Calculated properties

HSE06 gives interstitial H in Mg4P6N12S [I-43m] a (-/+) CTL above the VBM of 3.96 eV and a (-/+) CTL below the CBM of 2.39 eV. r2SCAN+rVV10 gives the (1-10) surface of C20H26O16Zn2 [P-1] (ending in HO (out of CH3O2) over H3O and, on the other side, ending in CH2O (out of CH3O2) over C2H2) an average surface energy of 0.22 J/m² and a mean tensile surface stress τ (in-plane average) of 0.1 N/m. HSE06 predicts that V on Te's site in K2TeO3 [P-3] has a (-/+) CTL above the VBM of 3.01 eV and a (-/+) CTL below the CBM of 1.74 eV. r2SCAN predicts that the (110) surface plane of Ni1 S1 Sb1 [P213, cubic] (outermost layer S, subsurface Ni) has an isotropic part of the surface stress tensor (positive for tension) of 1.7 N/m. r2SCAN+rVV10 gives a neutral Cd vacancy in CdGaSbS [R3m] (Cd-rich) a defect formation enthalpy ΔHf of 1.9 eV. r2SCAN predicts that the (101) surface plane of Ba3Y2O6 (barium yttrium oxide) [I4/mmm, tetragonal] (outermost layer O, subsurface Y) has a shift of the outer O atoms toward the vacuum, relative to the slab midplane of -0.03 Å. r2SCAN with HSE06 band edges predicts that interstitial H in zinc-blende AlAs [F-43m] has a (-/+) CTL above the VBM of 1.03 eV and a (-/+) CTL below the CBM of 1.06 eV. r2SCAN gives a random substitutional alloy of Co2Mn0.75Zr0.25Sn [Fm-3m, cubic] a mean absolute spin magnetic moment within Co atomic spheres of 1.04 μB, a mean absolute spin magnetic moment within Mn atomic spheres of 3.47 μB and a mean absolute spin magnetic moment within Zr atomic spheres of 0.22 μB.